## In2NSb (Pmc21)
GGA-PBEsol results
density of states within about 0.4 eV of the Fermi level: 0.272 states/eV per atom
shear modulus (Hill average): 19.97 GPa
Young's modulus (Hill average): 54.73 GPa
Poisson's ratio (Hill average): 0.370
longitudinal speed of sound in a polycrystal: 3.871 km/s
transverse speed of sound in a polycrystal: 1.758 km/s

## tetragonal Nb4CoAs (P4/mcc, #124), neutral Co-on-Nb antisite (Co_{Nb}), 24-atom cell
HSE results
density of states within about 0.4 eV of the Fermi level: 0.543 states/eV per atom

## MnNiZn6 (P4/mmm)
r²SCAN results
density of states within about 0.4 eV of the Fermi level: 0.326 states/eV per atom
spin polarisation near the Fermi level: -8.08 %
largest spin moment on one atom: 3.606 μB

## trigonal SrMgCu2Si2 (P-3m1, #164), Sn on the Mg site (Sn_{Mg}), 1 in 4
HSE results
density of states within about 0.4 eV of the Fermi level: 0.353 states/eV per atom

## CaCo6Sb4 (P-6m2)
GGA-PBEsol results
density of states within about 0.4 eV of the Fermi level: 0.823 states/eV per atom
spin polarisation near the Fermi level: -5.92 %
largest spin moment on one atom: 0.204 μB

## monoclinic Y4Hf4Zn7Cd (C2/m, #12), far pair
GGA-PBEsol results
density of states within about 0.4 eV of the Fermi level: 0.729 states/eV per atom
interaction energy of the pair (negative for attraction): -0.011 eV

## InB3P4 (P-4m2), Se substituting for P (next to 4 B), 6.25% Se
r²SCAN results
density of states within about 0.4 eV of the Fermi level: 0.139 states/eV per atom

## monoclinic IrPt3Ge4 (Pm, #6), neutral vacant Ge site (Va_{Ge}) (next to 1 Ir and 5 Pt), 32-atom cell
GGA-PBEsol results
density of states within about 0.4 eV of the Fermi level: 0.295 states/eV per atom

## trigonal Zr4V2C3N3 (P3m1, #156), Ni on the vanadium site (Ni_{V}) (next to 3 C and 3 N), 1 in 6
DFT-LDA results
density of states within about 0.4 eV of the Fermi level: 0.385 states/eV per atom
net spin moment of the cell: 0.001 μB
largest spin moment on one atom: 0.000 μB

## rhombohedral InNiF6 (R-3, #148), Pb on the In site (Pb_{In}), 1 in 4
GGA-PBEsol results
remark: doubtful: the moment doesn't fit the electron count, so bands are partly filled on this k-mesh
density of states within about 0.4 eV of the Fermi level: 0.334 states/eV per atom
spin polarisation near the Fermi level: 11.25 %
net spin moment of the cell: 5.715 μB
largest spin moment on one atom: 1.749 μB

## SrCaCuGe2Si (Fmmm)
HSE12s results
density of states within about 0.4 eV of the Fermi level: 0.161 states/eV per atom

## tetragonal Ta4CoAl (P4/mcc, #124), neutral O interstitial (O_{i}), 24-atom cell
optPBE-vdW results
density of states within about 0.4 eV of the Fermi level: 0.820 states/eV per atom

## Ta2CoSi2 (C2/m), Mn substituting for Co, 1 in 6
HSE results
density of states within about 0.4 eV of the Fermi level: 0.336 states/eV per atom

## tetragonal Hf2MnIr (P4/mmm, #123), Ni on the Ir site (Ni_{Ir}), 1 in 8
HISS results
density of states within about 0.4 eV of the Fermi level: 0.184 states/eV per atom

## monoclinic Sc4Ni4Ga3Si (P2/m, #10)
r2SCAN+rVV10 results
density of states within about 0.4 eV of the Fermi level: 0.651 states/eV per atom

## orthorhombic LaHfAu2Ga2 (Amm2, #38), neutral vacant Au site (Va_{Au}), 24-atom cell
AM05 results
remark: doubtful: the average over energy may be far from the value at the Fermi level itself, and can even change the other way
density of states within about 0.4 eV of the Fermi level: 0.665 states/eV per atom

## Sr2Au2Sb (C2/m)
r²SCAN results
density of states within about 0.4 eV of the Fermi level: 0.422 states/eV per atom

## fcc Ti, substitutional Ta (Ta_{Ti}), 1 in 27
GGA-PBEsol results
density of states within about 0.4 eV of the Fermi level: 1.622 states/eV per atom

## tetragonal HfZr3CN3 (P4mm, #99), Pb on the Zr site (Pb_{Zr}) (next to 6 N), 1 in 12
GGA-PBEsol results
density of states within about 0.4 eV of the Fermi level: 0.274 states/eV per atom

## orthorhombic TiCo2NiSi2 (Pmn2_1, #31)
r²SCAN results
density of states within about 0.4 eV of the Fermi level: 0.716 states/eV per atom

## orthorhombic Pt6Ir4AlCo (Amm2, #38)
optB88-vdW results
remark: not the ground state
density of states within about 0.4 eV of the Fermi level: 1.290 states/eV per atom
spin polarisation near the Fermi level: -11.37 %
largest spin moment on one atom: 1.697 μB

## tetragonal FePd2Ni5 (I4/mmm, #139)
r²SCAN results
density of states within about 0.4 eV of the Fermi level: 0.780 states/eV per atom
spin polarisation near the Fermi level: -56.85 %
largest spin moment on one atom: 3.202 μB

## FePd5Sb (P4/mmm)
r²SCAN results
density of states within about 0.4 eV of the Fermi level: 0.392 states/eV per atom
largest spin moment on one atom: 3.585 μB

## tetragonal ThSiSe (I4/mmm, #139)
HSE12 results
remark: doubtful
density of states within about 0.4 eV of the Fermi level: 0.096 states/eV per atom